With PBEsol, we obtain for HfIn7Bi8 in C2 (close pair) (remark: doubtful) an energy change ΔE on forming the pair from isolated defects of -0.272 eV.
With HSE06, we obtain for a neutral Al antisite on the Ga site (Al_{Ga}) (4-fold site) in Ca2InGa3Al4 in P-4m2, no. 115 (40-atom supercell, referenced to the pure elements) (remark: doubtful: it includes the strain energy of another functional's geometry) an energy of formation of 0.17 eV.
With EV93, we obtain for the neutral H interstitial (H_{i}) in RhZn15 in P312, no. 149 (48-atom simulation cell) a near-Fermi-level density of states (DOS, window half-width ≈ 0.4 eV) of 0.218 states/eV per atom.
With HSE06, we obtain for a (010) surface slab of Sc3As2S (~8 Å thick, outermost Sc replaced by Ga) a near-Fermi-level density of states (DOS, window half-width ≈ 0.2 eV) of 0.197 states/eV per atom.
With HSE06, we obtain for a neutral W interstitial in VNbW2O10 in P4mm (28-atom cell) a calculated gap between the highest occupied and lowest unoccupied levels of 0.755 eV, a net magnetic moment of the simulation cell (spin only) of 2 μB and a largest local magnetic moment (spin contribution) of 0.757 μB.
Calculations on the (0001) surface plane of neptunium tribromide in P63/m, no. 176 (slab thickness = 8.7 Å) with PBEsol yield a surface energy per unit area of 0.21 J/m2.
Calculations on a neutral Y interstitial (Y_{i}) in YHfNi in P4/nmm, no. 129 (24-atom supercell, referenced to the pure elements) with PBEsol yield an energy of formation of 2.15 eV.
With r2SCAN, we obtain for the (110) surface of TaPd2Cu in P4/mmm (4.0 Å film) a workfunction of 4.50 eV.